First-principles data

DFT (r2SCAN) predicts that the Σ53 (950)[001] symmetric tilt grain boundary in bcc Ta (remark: may depend on the cell's size) has a radius of the largest interstitial hole, to the nearest nucleus of 2.08 Å. DFT (r2SCAN) predicts that the asymmetric 52.2° grain boundary (3 -4 0)/(2 -11 10) (Σ75) in CsCl-type RhAl has a radius of the largest empty sphere, measured to the nearest nucleus of 2.23 Å. DFT (r2SCAN) gives a symmetric Σ51 (551) [1-10] tilt boundary in fcc copper a radius of the largest interstitial hole, to the nearest nucleus of 2.00 Å. DFT (r2SCAN) gives the Σ21 (541)[-111] symmetric tilt grain boundary in CsCl-type IrAl a radius of the largest interstitial hole, to the nearest nucleus of 2.10 Å.